DFT results

Calculations on a loss peak (mostly the Ge-H stretch of GeH bonded to Ge and two Si) in the infrared difference spectrum (after less before, reacting groups only, field normal to the surface, 20 cm-1 line width) of the step O-H* + Hf(NMe2)4 → O-Hf(NMe2)3* + HNMe2 on Si0.5Ge0.5(100), with OH on each dimer's Si and H on its Ge, on alternate sides of the row (1.2 nm² cell) with r2SCAN+rVV10 (remark: one random arrangement of the alloy; the product may have lower forms) yield a harmonic frequency of 2036 cm-1.
With RPBE at r2SCAN's lattice, we obtain for a vacancy of Ge next to interstitial H in alpha-quartz GeO2 (P3121) (charge -3, C1 symmetry, local vibrational mode: the highest of 3, mainly a stretch of O-H) (remark: rough, as the stretch pulls hard on its neighbours) a harmonic vibrational frequency (72-site supercell, single k-point) of 2062 cm-1.
Calculations on the band of the antisymmetric C-H stretch of CH3 bonded to C (6 modes per cell) at the reacting site after the step N-H* + Hf(NEtMe)4 → N-Hf(NEtMe)3* + HNEtMe on Si(100)-2×1 saturated with one NH2 and one H per dimer (NH2 groups aligned on one side of the row) (1.2 nm² cell) with PBEsol (remark: the product may have lower forms) yield a harmonic vibrational frequency (intensity-weighted average) of 3020 cm-1.
Calculations on the band of the rock of SiH2 bonded to three Ir (mixed with the symmetric Ir-Si stretch of SiH2 bonded to three Ir; one mode per cell) at the reacting site before the step SiH3* → SiH2* + H* (earlier: SiH4 dissociates at its bond to H) on Ir(111) (clean) (1.0 nm² cell) with r2SCAN+rVV10 (remark: such values missed their lab check in r2SCAN+rVV10; one H had left the Si atom beforehand, which the equation doesn't show) yield a harmonic frequency of 440 cm-1.
Calculations on the band of the antisymmetric Zr-O stretch of OH bonded to two Zr (2 modes per cell) at the reacting site after the step O-H* + MoO2Cl2 → O-MoO2Cl* + HCl on hydroxylated monoclinic ZrO2(001), with 7.5 bridging OH per nm² (1.1 nm² cell) with rev-vdW-DF2 (remark: such values missed their lab check in r2SCAN+rVV10; the product may have lower forms; less sure, as it couples to atoms that were held) yield a harmonic vibrational frequency (intensity-weighted average) of 509 cm-1.
Calculations on the band of the symmetric C-H stretch of CH3 bonded to Si (3 modes per cell) at the reacting site after the step O-H* + SiMe3(NMe2) → O-SiMe3* + HNMe2 on α-quartz SiO2(0001) with 9.7 geminal silanols per nm² (1.4 nm² cell) with PBEsol (remark: such values missed their lab check in r2SCAN+rVV10; the product may have lower forms) yield a harmonic vibrational frequency (intensity-weighted average) of 2952 cm-1.
Calculations on the band of the Mo-F stretch of F bonded to Al and Mo (the 3rd highest in wavenumber of 3 such; one mode per cell) at the reacting site after the step MoF6 → MoF5* + F* on Al(111) (clean) (1.1 nm² cell) with rev-vdW-DF2 (remark: such values missed their lab check in r2SCAN+rVV10; the product may have lower forms) yield a harmonic frequency of 301 cm-1.
With PBEsol, we obtain for the complex formed by substitutional B and substitutional P (B_Ge–P_Ge) in diamond-cubic Ge (Fd-3m) (at the measured lattice, charge 0, C3v symmetry, local vibrational mode: the 3rd highest of 4, 2-fold degenerate) a harmonic vibrational frequency (64-site supercell, single k-point) of 322 cm-1.
With rev-vdW-DF2, we obtain for the band of the skeletal bend at Mo bonded to five F and three Rh (mixed with the skeletal bend at Rh bonded to F and 9 Rh; skeletal bend at Rh bonded to F, Mo and 9 Rh; the lower in wavenumber of 2 such; one mode per cell) at the reacting site after the step MoF6 → MoF5* + F* on Rh(111) (clean) (1.0 nm² cell) (remark: such values missed their lab check in r2SCAN+rVV10; the product may have lower forms) a harmonic frequency of 275 cm-1.
With HSE06 at r2SCAN's lattice, we obtain for the complex formed by an O self-interstitial and an O self-interstitial (O_i–O_i) in cubic Y2O3 (charge -2, C1 symmetry, local vibrational mode: the 2nd highest of 4) (remark: its lab check passed, but had no case like this; may lie within the host's longitudinal optical band) a harmonic vibrational frequency of 642 cm-1.
With r2SCAN+rVV10, we obtain for a gain peak (mostly the O-H stretch of hydrogen-bonded OH bonded to two Hf; the higher in wavenumber of 2 such) in the infrared difference spectrum (after less before, reacting groups only, field normal to the surface, 20 cm-1 line width) of the step O-H* + Si(nPr)Cl3 → O-Si(nPr)Cl2* + HCl on hydroxylated (-111) surface of monoclinic HfO2 with 2.3 terminal OH/nm² and 2.3 bridging OH/nm² (1.3 nm² cell) (remark: such values missed their lab check in r2SCAN+rVV10; the product may have lower forms) a harmonic frequency of 3402 cm-1.
Calculations on the band of the antisymmetric N-H stretch of hydrogen-bonded NH2 bonded to Hf and Si (one mode per cell) at the reacting site after the step N-HfCl3* + N2H4 → N-HfCl2(NHNH2)* + HCl (earlier: HfCl4 binds at N-H and loses Cl as HCl) on (0001) face of beta-Si3N4 carrying 6.0 NH2 sites and 6.0 NH sites per nm² (1.5 nm² cell) with r2SCAN+rVV10 (remark: such values missed their lab check in r2SCAN+rVV10; the product may have lower forms) yield a harmonic frequency of 3490 cm-1 and a harmonic wavenumber with deuterium substituted for hydrogen of 2561 cm-1.